We ran LDA on Li4Cl3Br [Pm-3m] and found that its mean electronic relative permittivity is 3.176, its long-wavelength refractive index (mean over directions) is 1.782 and its birefringence (extraordinary less ordinary index) is 0.000.
When IrSbP [P21/c] ((001) in-plane biaxial strain of +3%) is calculated with PBEsol (remark: doubtful), the mean electronic relative permittivity is 21.51 and the long-wavelength refractive index (mean over directions) is 4.638.
When Li2AgPS4 [I-42m] is calculated with r2SCAN+D4, the mean electronic relative permittivity is 4.932, the long-wavelength refractive index (mean over directions) is 2.221 and the birefringence (extraordinary less ordinary index) is -0.180.
We ran r2SCAN on Cd2PbSe2S2 [Fmm2] (remark: doubtful) and found that its mean electronic relative permittivity is 7.494 and its long-wavelength refractive index (mean over directions) is 2.737.
We ran AK13 on Ag2In2Se3Te [C2] (remark: doubtful) and found that its mean electronic relative permittivity is 6.958 and its long-wavelength refractive index (mean over directions) is 2.638.
We ran r2SCAN+D3(BJ)-ATM on RbCaAt3 [P63/mmc] and found that its mean electronic relative permittivity is 3.609, its long-wavelength refractive index (mean over directions) is 1.900 and its birefringence (extraordinary less ordinary index) is -0.010.
We ran SOGGA on Sr2Sn4Te5S [C2/m] (remark: doubtful: the cells may differ in a second way, such as a distortion that only some of them made, so their differences needn't come from the stated change) and found that its mean electronic relative permittivity is 23.39.
When Be3HgTe4 [P-43m] (+1.5% biaxial strain in the (110) plane) is calculated with r2SCAN (remark: doubtful), the mean electronic relative permittivity is 8.156 and the long-wavelength refractive index (mean over directions) is 2.856.